First-principles data

r2SCAN+rVV10 gives HNMe2 adsorbed on bare α-quartz SiO2(0001), closed by siloxane bridges (coverage 0.70 × 10¹⁴ cm⁻², molecular state) (remark: not checked against measurements) an adsorption energy, negative when adsorption is favourable of -0.31 eV. ωB97M-V//r2SCAN+rVV10 predicts that WCl5 adsorbate on a bare α-Al2O3(0001) slab (coverage 0.73 × 10¹⁴ cm⁻², molecular state) (remark: not checked against measurements; at best metastable, as a reacted form is lower in r2SCAN+rVV10; a bond of the surface opens) has an adsorption energy, negative when adsorption is favourable of -3.22 eV. rev-vdW-DF2 predicts that the Cl adatom on Co/Si-terminated CoSi(100) at an initial Si adatom coverage of 16.6 nm⁻² (A = 1.56 nm²) (remark: this method missed its lab check on clean surfaces; the surface itself rearranges; the layer rearranges into a lower form than its reference) has a surface binding energy of the adsorbate, Eb (negative if bound) of -4.37 eV. r2SCAN+rVV10 predicts that Sn(NMe2)4 adsorbed on β-Si3N4(0001) with 6.0 F and 6.0 NH per nm² (coverage 0.67 × 10¹⁴ cm⁻², molecular state) (remark: not checked against measurements) has an adsorption energy, negative when adsorption is favourable of -0.70 eV. rev-vdW-DF2 predicts that F* on Mo(110) with 7.1 pre-adsorbed C* per nm² (A = 1.12 nm²) (remark: this method missed its lab check on clean surfaces; the surface itself rearranges; the layer has a lower arrangement that the search missed; the search may have missed a lower arrangement of the layer; may include a further rebuilding of the surface) has a surface binding energy of the adsorbate, Eb (negative if bound) of -5.62 eV and an adsorption energy relative to that on the clean surface (positive = destabilized) of -0.43 eV. rev-vdW-DF2//r2SCAN+rVV10 predicts that SiHCl3 adsorbed on bare amorphous InGaZnO4 (coverage 0.86 per nm², intact) (remark: not checked against measurements; partly dissociated, with a bond stretched by over 18%; one small patch, and a learned potential made the glass; at best metastable, as a reacted form is lower in r2SCAN+rVV10) has an adsorption energy, negative when adsorption is favourable of -1.03 eV. RPBE-D3//r2SCAN+rVV10 gives adsorption of SiCl4 on fluorinated anatase TiO2(101) bearing 5.2 terminal and 5.2 bridging F per nm² (coverage 0.86 × 10¹⁴ cm⁻², molecular state) (remark: not checked against measurements) an adsorption energy, negative when adsorption is favourable of -0.34 eV. r2SCAN+rVV10 gives Mo(CO)6 on CH3-terminated Si(111), all top-layer Si dangling bonds capped by CH3 (coverage 0.87 × 10¹⁴ cm⁻², molecular state) (remark: not checked against measurements) an adsorption energy, negative when adsorption is favourable of -0.34 eV. RPBE-D3//r2SCAN+rVV10 predicts that ClF3 on hydroxylated m-HfO2(-111) (2.3 terminal OH, 2.3 bridging OH, 2.3 H2O per nm²) (coverage 0.76 × 10¹⁴ cm⁻², molecular state) (remark: not checked against measurements; partly dissociated, with a bond stretched by over 18%) has an adsorption energy, negative when adsorption is favourable of -1.29 eV. RPBE//rev-vdW-DF2 predicts that I2 adsorbed on Si-terminated NiSi2(111) (remark: the same calculation in rev-vdW-DF2 missed its lab check) has a surface binding energy of the adsorbate, Eb (negative if bound) of -0.45 eV and a formation energy relative to HI(g) and H2(g) of -0.37 eV. rev-vdW-DF2 gives CoCp(CO)2 adsorbed on TiN(111), with a full layer of O in the places of the next N (coverage 1.08 × 10¹⁴ cm⁻², molecular state) (remark: not checked against measurements; an idealized termination) an adsorption energy, negative when adsorption is favourable of -0.53 eV. RPBE//rev-vdW-DF2 predicts that CH3 adsorbed on Al-terminated RuAl(100) precovered with 5.6 CH3 per nm² (A = 1.07 nm²) (remark: the same calculation in rev-vdW-DF2 missed its lab check on clean surfaces; the layer rearranges into a higher form than its reference, and a lower one may exist) has a surface binding energy of the adsorbate, Eb (negative if bound) of -1.35 eV and an adsorption energy relative to that on the clean surface (positive = destabilized) of 0.69 eV.